r2SCAN+SOC gives a (100)-oriented surface of PtIn$_{5}$ in I4/mcm (d$_{slab}$ = 10.5 Å) an electron work function of 4.11 eV. PET-OMat-S (machine-learned potential) predicts that CdZn$_{3}$Se$_{4}$ in I$\bar{4}$2m has a K$_{0}$ of 52 GPa. HSE06 gives YPdGa$_{2}$ in Cmcm a calculated VBM–CBM gap of 0.00 eV. rSCAN predicts that Cs$_{2}$RbKCd$_{4}$P$_{4}$ in C2/m has a calculated VBM–CBM gap of 0.48 eV. HSE06 gives AgIrTe$_{2}$ in R$\bar{3}$m a calculated VBM–CBM gap of 0.74 eV. HSE06 gives FeCo$_{4}$Ni$_{4}$ in I4/mmm a calculated VBM–CBM gap of 0.00 eV. HSE06 predicts that Ti substituting for Hf in ScHfIrCu in F-43m (1 in 8) has a density of electronic states g(E) within roughly 0.4 eV on either side of the Fermi level of 0.506 states/eV per atom. HSE06 predicts that a neutral S-on-Cd antisite (site 4 of 5) in Cd5S3Te2 in Cm (30-atom cell) has an avg. 1NN radial relaxation around the defect (+ outward, − inward) of 0.000 angstrom and a largest displacement of a host atom of 0.245 angstrom. r2SCAN gives FeCo$_{2}$B in Pnma a formation energy from the elements of -0.19 eV/atom. r2SCAN gives a (10$\bar{1}$0)-oriented surface of IrNi in R$\bar{3}$m (d$_{slab}$ = 6.1 Å) an average nearest-neighbor distance ⟨d$_{NN}$⟩ of 2.488 angstrom, a slab thickness between the outermost nuclei of 5.087 angstrom and a minimum atomic pair distance r$_{min}$ of 2.449 angstrom. HSEsol predicts that a neutral La interstitial in La2Pd4Zn3In in P-4m2 (30-atom cell) has a density of electronic states g(E) within roughly 0.4 eV on either side of the Fermi level of 0.464 states/eV per atom. PBEsol gives a (101)-oriented surface of U$_{2}$N$_{2}$Te in I4/mmm (d$_{slab}$ = 7.3 Å) an E$_{surf}$ of 1.33 J/m². r2SCAN gives a neutral Mg self-interstitial in CaMg$_{2}$AsSb in P3m1 (45-atom supercell, elemental reference states) a defect formation energy of 2.15 eV. MS-B86bl predicts that SrAu$_{2}$AgZn$_{2}$ in P$\bar{3}$m1 has a density of electronic states g(E) within roughly 0.2 eV on either side of the Fermi level of 0.384 states/eV per atom. MACE-MPA-0 (machine-learned potential) predicts that a (10$\bar{1}$0)-oriented surface of Ni$_{2}$Si in P$\bar{6}$2m (d$_{slab}$ = 11.1 Å) has an E$_{surf}$ of 2.28 J/m². GAM gives a (11$\bar{2}$0)-oriented surface of RbMnVBr$_{6}$ in P312 (d$_{slab}$ = 13.3 Å) a net spin moment of 0.78 μ_B/atom. SevenNet-l3i5 (machine-learned potential) gives Sr$_{2}$NiPdIn$_{2}$ in Pmn2$_{1}$ a mixing enthalpy with respect to Pnma SrPdIn and Pnma SrNiIn of -4.421 meV per atom. r2SCAN gives Hg$_{2}$SiGeO$_{6}$ in R$\bar{3}$ an average volume per atom of 10.2 A^3/atom. PBEsol predicts that a substitutional Ti impurity at the Si site in β-MoSi$_{2}$ (substituted fraction x = 1/18) has a substitution energy of 0.66 eV. r2SCAN predicts that a neutral Pt vacancy (6-fold site) in La2Pt6Pd2P in Cm (33-atom cell) has an avg. 1NN radial relaxation around the defect (+ outward, − inward) of -0.045 angstrom and a largest displacement of a host atom of 0.176 angstrom. SevenNet-l3i5 (machine-learned potential) gives Pt$_{2}$BiSbAs$_{2}$ in P2$_{1}$ a K$_{0}$ of 103 GPa. HSE06 predicts that a (110)-oriented surface of BeCN$_{2}$ in I$\bar{4}$2d (d$_{slab}$ = 10.9 Å) has a calculated smallest direct gap of 5.804 eV. BEEF-vdW gives a substitutional Co impurity at the Mn site in α-PbO2-type MnF$_{2}$ (substituted fraction x = 1/8) a M$_{tot}$ per cell of 2 Bohr magnetons and a maximum local spin moment of 4.565 Bohr magnetons. HSE03 predicts that the (10-10) surface of Zr2Co3Al in P63/mmc (13.1 Å film) (remark: doubtful: it includes the strain energy of another functional's geometry) has an E$_{surf}$ of 2.41 J/m².